Simulation summary

Calculations on tetragonal LaPdGe₂Si (No. 107) with r2SCAN+SOC yield a density of states N(E) averaged over approximately E_F ± 0.2 eV of 0.245 states/eV per atom.
With TPSS, we obtain for tetragonal Ti₂RuSi₂ (No. 127) a density of states N(E) averaged over approximately E_F ± 0.2 eV of 0.595 states/eV per atom.
With DFT-LDA, we obtain for BaPdHgGa (R3m) a density of states N(E) averaged over approximately E_F ± 0.2 eV of 0.571 states/eV per atom and an avg. Fermi velocity v_F of 5.194 10⁵ m/s.
Calculations on rutile WO2 (P42/mnm) (+1% biaxial strain in the (100) plane) with WC yield a density of states N(E) averaged over approximately E_F ± 0.2 eV of 0.265 states/eV per atom, an E_strain of 2.464 meV/atom and an average in-plane stress (σ_xx + σ_yy)/2 (tensile > 0) of 3.540 GPa.
Calculations on Zr5In3 (Cmmm) with HSE yield a density of states N(E) averaged over approximately E_F ± 0.2 eV of 0.614 states/eV per atom.
Calculations on tetragonal CdSm₂Y (No. 99) with PBEsol+SOC yield a density of states N(E) averaged over approximately E_F ± 0.2 eV of 4.433 states/eV per atom, a maximum local spin moment of 5.680 μB and a maximum absolute m_orb over all atomic sites of 1.673 μB.
With DFT-LDA, we obtain for Y2NiIn (P4/mmm) a density of states N(E) averaged over approximately E_F ± 0.2 eV of 0.681 states/eV per atom.
With PBEsol+SOC, we obtain for Hg2AlBiO6 (R3) a density of states N(E) averaged over approximately E_F ± 0.2 eV of 0.378 states/eV per atom.
With LDA (VWN), we obtain for tetragonal NbTa₂W₃ (No. 123) a density of states N(E) averaged over approximately E_F ± 0.2 eV of 0.717 states/eV per atom.
Calculations on orthorhombic MnFeInGa (No. 47) with GGA-PBEsol yield a density of states N(E) averaged over approximately E_F ± 0.2 eV of 0.777 states/eV per atom, an avg. Fermi velocity v_F of 3.207 10⁵ m/s, a spin polarization near the Fermi level of -49.77 %, a Voigt–Reuss–Hill shear modulus of 61.01 GPa, a modulus of elasticity (Hill average) of 157.9 GPa and a maximum local spin moment of 2.787 μB.
With r²SCAN, we obtain for Sr2CuS3 (Immm) a density of states N(E) averaged over approximately E_F ± 0.2 eV of 0.112 states/eV per atom.
Calculations on BaSrPdZn (R3m) with HSEsol yield a density of states N(E) averaged over approximately E_F ± 0.2 eV of 0.555 states/eV per atom.